Calculated properties

Experiment gives unstrained Sr2MgWO6 (I4/m) an optical gap of 3.6 eV (onset of absorption, approximate). At the DFT-PBEsol level, tetragonal strontium magnesium tungstate (-3% biaxial strain in the (001) plane) shows a calculated lowest direct band-gap energy E_dir of 3.371 eV. At the DFT-PBEsol level, orthorhombic silicon(IV) oxide in Ima2 (+0.75% biaxial strain in the (100) plane) shows a strain energy E_s of 0.157 meV atom⁻¹ and an average in-plane stress (tensile positive) of 0.202 GPa. At the DFT-r2SCAN level, trigonal ordered In0.375Al0.625P in P3m1 shows a directional harmonic mean hole mass ⟨1/m_h*⟩⁻¹ of 0.391 m_0. According to DFT-PBEsol, Ge3SiO8 in C2/m (+2.25% uniaxial strain along [100], other dimensions held) has a directional harmonic mean hole mass ⟨1/m_h*⟩⁻¹ of 1.355 m_0, a strain energy E_s of 4.140 meV atom⁻¹ and a uniaxial tensile stress (negative in compression) of 6.632 GPa.